| Crystal | Space group | Functional | D_calc [g/cm^3] | E_hull (compound itself excluded from the hull) [meV per atom] | E_coh [eV/atom] |
|---|---|---|---|---|---|
| ZnB2S4 | I-4 | GGA-PBE | 3.20 | 50 | 4.18 |
| orthorhombic Br3 Rb1 Sr1 | Pnma | GGA-PBE | 3.56 | -2 | 3.31 |